tantalum pentoxide in Cmmm, uniaxial strain ε = -2% along [010] by optB86b-vdW → calculated energy gap 2.10 eV; vs experiment: Ta2O5 (phase not stated): band gap = 4.0 eV (n-type)
Na2La2Si3O10 in I4/mmm, -2.4% biaxial strain in the (001) plane, other dimensions held by B3LYP → calculated energy gap 4.49 eV
Co3NiCu3Hg in P-6m2, on the lattice of Co3NiCu3Zn by GGA-PBE → calculated energy gap 0.00 eV
Ga2Te2ClI, freestanding sheet, biaxial strain ε_∥ = +1.5% by PW91 → calculated energy gap 1.70 eV
MoNbN2 in P-6m2 by GGA-PBE → calculated energy gap 0.00 eV
FeNi intermetallic in Pm-3m by PW91 → calculated energy gap 0.00 eV
zinc-blende GaN in F-43m, +2% biaxial strain in the (110) plane by GW (G₀W₀@PBEsol) → calculated energy gap 2.51 eV; vs experiment: unstrained GaN (cubic, F-43m): band gap = 3.3 eV
ScTaC2 in P63/mmc by GGA-PBEsol → calculated energy gap 0.00 eV
1T-HfSe2 in P-3m1, +3% biaxial strain in the (0001) plane by HSE06@PBE → calculated energy gap 1.15 eV; vs experiment: HfSe2 (P-3m1): band gap = 1.13 eV (n-type)
ZrTa2 in I4/mmm, +3% uniaxial strain along [001] by rSCAN → calculated energy gap 0.00 eV
zinc sulfide in P6_3/mmc by LDA (remark: doubtful: the gap is so narrow that the bands may be crossed or inverted) → calculated energy gap 0.14 eV; vs experiment: ZnS (zincblende, F-43m): band gap = 3.54 eV (300 K, direct)
In3GaTe2Se2 in P3m1, uniaxial strain ε = +1% along [1-100] by PBE+D3(BJ) → calculated energy gap 0.17 eV